DFT (r2SCAN) predicts that Y4ZrN5 (I4/m, tetragonal) has a G of 139 GPa, an E of 334 GPa, a lateral contraction ratio ν of 0.20, a calculated density of 6.13 g/cm3, a bulk modulus of 187 GPa and an elastic anisotropy (universal index) of 0.00.

r2SCAN+rVV10 predicts that LiBaHoTe3 (Cmcm, orthorhombic) (remark: 4f levels left out) has an energy above the convex hull of 0.0 meV/atom, a calculated density of 6.05 g/cm3 and an E_form (SOC) of -1.722 eV/atom.

r2SCAN+U gives MnTiO4 (P2/c, monoclinic) an incompressibility of 228 GPa.

r2SCAN+U predicts that Mn5O8 (C2/m, monoclinic) has a ΔH_f of -1.98 eV/atom.